DFT results

According to r2SCAN, IrCa$_3$O$_6$ in R$\bar{3}$, no. 148 has a bandgap pressure coefficient α$_P$ of -2.6 meV/GPa, a theoretical volume deformation potential of the band gap a$_V$ of 0.30 eV, a theoretical direct-gap volume deformation potential a$_V$ of 0.33 eV, a volume scaling exponent of the magnetic moment of 0.09 and a bulk modulus of 115 GPa.
According to r²SCAN+rVV10, In$_2$MgTe$_4$ in P$\bar{4}$2m, no. 111 has a bandgap pressure coefficient α$_P$ of 50.1 meV/GPa, a theoretical volume deformation potential of the band gap a$_V$ of -1.49 eV, a theoretical direct-gap volume deformation potential a$_V$ of -1.49 eV and a bulk modulus of 29.8 GPa.
According to r²SCAN+U, Ni$_3$AgBa$_2$F$_{12}$ in C2/m, no. 12 has a bandgap pressure coefficient α$_P$ of -136 meV/GPa, a theoretical volume deformation potential of the band gap a$_V$ of 6.36 eV, a volume scaling exponent of the magnetic moment of 0.04 and a bulk modulus of 46.8 GPa.
At the r²SCAN+rVV10 level, Nb$_5$Ba$_6$S$_{17}$ in P1, no. 1 shows a bandgap pressure coefficient α$_P$ of -27.4 meV/GPa, a theoretical volume deformation potential of the band gap a$_V$ of 1.23 eV, a theoretical direct-gap volume deformation potential a$_V$ of 1.40 eV and a bulk modulus of 44.7 GPa.
According to r²SCAN+U, V$_2$FeO$_6$ in C2/c, no. 15 has a bandgap pressure coefficient α$_P$ of -31.6 meV/GPa, a theoretical volume deformation potential of the band gap a$_V$ of 1.95 eV, a theoretical direct-gap volume deformation potential a$_V$ of 1.98 eV, a volume scaling exponent of the magnetic moment of -0.03 and a bulk modulus of 61.5 GPa.
At the r2SCAN level, ordered BaHf$_{0.125}$Ti$_{0.875}$O$_3$ in I4mm, no. 107 shows a bandgap pressure coefficient α$_P$ of 12.3 meV/GPa, a theoretical volume deformation potential of the band gap a$_V$ of -1.53 eV and a bulk modulus of 124 GPa.
At the r2SCAN level, Ca$_3$SbBO$_3$ in P6$_3$/mmc, no. 194 shows a bandgap pressure coefficient α$_P$ of 19.4 meV/GPa, a theoretical volume deformation potential of the band gap a$_V$ of -1.27 eV, a theoretical direct-gap volume deformation potential a$_V$ of -1.01 eV and a bulk modulus of 65.4 GPa.
According to r2SCAN, Nb$_2$SrO$_6$ in P6$_3$/mcm, no. 193 has a bandgap pressure coefficient α$_P$ of -3.8 meV/GPa, a theoretical volume deformation potential of the band gap a$_V$ of 0.35 eV, a theoretical direct-gap volume deformation potential a$_V$ of -0.41 eV and a bulk modulus of 92.2 GPa.
At the r²SCAN+rVV10 level, SnScRbBr$_6$ in P312, no. 149 shows a bandgap pressure coefficient α$_P$ of -157 meV/GPa, a theoretical volume deformation potential of the band gap a$_V$ of 1.80 eV, a theoretical direct-gap volume deformation potential a$_V$ of 1.61 eV and a bulk modulus of 11.5 GPa.
According to r²SCAN+U, CuNi2SbO6 in R3 has a bandgap pressure coefficient α$_P$ of 2.6 meV/GPa, a theoretical volume deformation potential of the band gap a$_V$ of -0.49 eV, a theoretical direct-gap volume deformation potential a$_V$ of -0.52 eV, a volume scaling exponent of the magnetic moment of 0.11 and a bulk modulus of 191 GPa.
According to r2SCAN, TlTi2(PO4)3 in R-3c has a bandgap pressure coefficient α$_P$ of 50.0 meV/GPa, a theoretical volume deformation potential of the band gap a$_V$ of -6.26 eV, a theoretical direct-gap volume deformation potential a$_V$ of -6.49 eV and a bulk modulus of 125 GPa.
According to r²SCAN+rVV10, C$_{20}$H$_{22}$N$_2$NiO$_{10}$S$_2$ in P$\bar{1}$, no. 2 has a bandgap pressure coefficient α$_P$ of -135 meV/GPa, a theoretical volume deformation potential of the band gap a$_V$ of 2.32 eV, a theoretical direct-gap volume deformation potential a$_V$ of 2.21 eV and a bulk modulus of 17.2 GPa.
At the r2SCAN level, Cu2ScGaO4 in P-3m1 shows a bandgap pressure coefficient α$_P$ of 33.3 meV/GPa, a theoretical volume deformation potential of the band gap a$_V$ of -5.00 eV, a theoretical direct-gap volume deformation potential a$_V$ of -6.07 eV and a bulk modulus of 150 GPa.
According to r²SCAN+rVV10, GdCsS$_2$ in R$\bar{3}$m, no. 166 has a bandgap pressure coefficient α$_P$ of -43.5 meV/GPa, a theoretical volume deformation potential of the band gap a$_V$ of 2.00 eV, a theoretical direct-gap volume deformation potential a$_V$ of 1.71 eV, a volume scaling exponent of the magnetic moment of 0.01 and a bulk modulus of 46.0 GPa.
At the r2SCAN level, Bi$_2$CaO$_6$ in P$\bar{3}$1m, no. 162 shows a bandgap pressure coefficient α$_P$ of 21.9 meV/GPa, a theoretical volume deformation potential of the band gap a$_V$ of -1.77 eV, a theoretical direct-gap volume deformation potential a$_V$ of -0.87 eV and a bulk modulus of 80.7 GPa.
At the r²SCAN+rVV10 level, W3Te4Se2 in P-6m2 shows a bandgap pressure coefficient α$_P$ of 42.9 meV/GPa, a theoretical volume deformation potential of the band gap a$_V$ of -1.37 eV, a theoretical direct-gap volume deformation potential a$_V$ of -1.37 eV and a bulk modulus of 32.0 GPa.
At the r2SCAN level, AgCaF$_4$ in I4$_1$/a, no. 88 shows a bandgap pressure coefficient α$_P$ of 0.4 meV/GPa, a theoretical volume deformation potential of the band gap a$_V$ of -0.02 eV, a theoretical direct-gap volume deformation potential a$_V$ of -0.50 eV, a volume scaling exponent of the magnetic moment of -0.13 and a bulk modulus of 53.9 GPa.
According to r2SCAN, monoclinic SrTi(PO₄)₂ in C2/c has a bandgap pressure coefficient α$_P$ of 11.6 meV/GPa, a theoretical volume deformation potential of the band gap a$_V$ of -0.78 eV, a theoretical direct-gap volume deformation potential a$_V$ of -0.37 eV and a bulk modulus of 67.5 GPa.
At the r2SCAN level, ScHoS$_3$ in Pnma, no. 62 (remark: 4f levels left out) shows a bandgap pressure coefficient α$_P$ of -28.9 meV/GPa, a theoretical volume deformation potential of the band gap a$_V$ of 2.30 eV, a theoretical direct-gap volume deformation potential a$_V$ of 1.02 eV and a bulk modulus of 79.3 GPa.
At the r2SCAN level, In$_2$Ba$_3$O$_5$Se in P4/mmm, no. 123 shows a bandgap pressure coefficient α$_P$ of 97.3 meV/GPa, a theoretical volume deformation potential of the band gap a$_V$ of -7.37 eV, a theoretical direct-gap volume deformation potential a$_V$ of -7.37 eV and a bulk modulus of 75.8 GPa.
Experiment gives Co2GeO4 (Fd-3m) a bulk modulus of 192 GPa. According to r²SCAN+U, Co2GeO4 in R-3m has a bandgap pressure coefficient α$_P$ of 15.9 meV/GPa, a theoretical volume deformation potential of the band gap a$_V$ of -3.11 eV, a theoretical direct-gap volume deformation potential a$_V$ of -3.11 eV, a volume scaling exponent of the magnetic moment of 0.04 and a bulk modulus of 196 GPa.
According to r2SCAN, WAgCa$_2$O$_6$ in P2$_1$/c, no. 14 has a bandgap pressure coefficient α$_P$ of 0.5 meV/GPa, a theoretical volume deformation potential of the band gap a$_V$ of -0.06 eV, a theoretical direct-gap volume deformation potential a$_V$ of 0.19 eV, a volume scaling exponent of the magnetic moment of 0.21 and a bulk modulus of 127 GPa.
According to r2SCAN, triclinic CuB₂S₄O₁₆ in P1̄ has a bandgap pressure coefficient α$_P$ of -101 meV/GPa, a theoretical volume deformation potential of the band gap a$_V$ of 2.57 eV, a theoretical direct-gap volume deformation potential a$_V$ of 2.58 eV and a bulk modulus of 25.4 GPa.
At the r²SCAN+U level, CrCuF$_6$ in R$\bar{3}$, no. 148 shows a bandgap pressure coefficient α$_P$ of 7.4 meV/GPa, a theoretical volume deformation potential of the band gap a$_V$ of -0.39 eV, a theoretical direct-gap volume deformation potential a$_V$ of -0.16 eV, a volume scaling exponent of the magnetic moment of -0.06 and a bulk modulus of 52.2 GPa.
According to r²SCAN+rVV10, GeSbSe in C2/m has a bandgap pressure coefficient α$_P$ of -124 meV/GPa, a theoretical volume deformation potential of the band gap a$_V$ of 2.90 eV, a theoretical direct-gap volume deformation potential a$_V$ of 0.16 eV and a bulk modulus of 23.4 GPa.
According to r²SCAN+rVV10, C5H7AgO2 in P21/c has a bandgap pressure coefficient α$_P$ of -68.3 meV/GPa, a theoretical volume deformation potential of the band gap a$_V$ of 1.30 eV, a theoretical direct-gap volume deformation potential a$_V$ of 1.04 eV and a bulk modulus of 19.1 GPa.
At the r²SCAN+rVV10 level, Cs2CuBr4 in Pnma shows a bandgap pressure coefficient α$_P$ of -107 meV/GPa, a theoretical volume deformation potential of the band gap a$_V$ of 1.60 eV, a theoretical direct-gap volume deformation potential a$_V$ of 1.64 eV, a volume scaling exponent of the magnetic moment of 0.11 and a bulk modulus of 14.9 GPa.
According to r2SCAN, protoamphibole Mg$_7$Si$_8$O$_{22}$F$_2$ has a bandgap pressure coefficient α$_P$ of 47.7 meV/GPa, a theoretical volume deformation potential of the band gap a$_V$ of -4.32 eV, a theoretical direct-gap volume deformation potential a$_V$ of -4.32 eV and a bulk modulus of 90.5 GPa.
At the r2SCAN level, cubic double perovskite WZnBa$_2$O$_6$ shows a bandgap pressure coefficient α$_P$ of -10.3 meV/GPa, a theoretical volume deformation potential of the band gap a$_V$ of 1.47 eV, a theoretical direct-gap volume deformation potential a$_V$ of -1.91 eV and a bulk modulus of 142 GPa.
Experiment gives SiC (3C, F-43m) a pressure slope of the gap of -3.4 meV/GPa (from re-analysis of measured pressure data). Experiment gives SiC (phase not stated) a bulk modulus of 211 GPa. At the r2SCAN level, 10H-SiC in P3m1, no. 156 shows a bandgap pressure coefficient α$_P$ of 0.4 meV/GPa, a theoretical volume deformation potential of the band gap a$_V$ of -0.09 eV, a theoretical direct-gap volume deformation potential a$_V$ of -0.33 eV and a bulk modulus of 228 GPa.
According to r2SCAN, Sr2ZnRhO6 in I4/m has a bandgap pressure coefficient α$_P$ of -5.4 meV/GPa, a theoretical volume deformation potential of the band gap a$_V$ of 0.80 eV, a theoretical direct-gap volume deformation potential a$_V$ of -0.73 eV, a volume scaling exponent of the magnetic moment of 0.13 and a bulk modulus of 146 GPa.
According to r²SCAN+rVV10, BeMgTe$_2$ in Pmn2$_1$, no. 31 has a bandgap pressure coefficient α$_P$ of -59.0 meV/GPa, a theoretical volume deformation potential of the band gap a$_V$ of 2.79 eV, a theoretical direct-gap volume deformation potential a$_V$ of 2.79 eV and a bulk modulus of 47.2 GPa.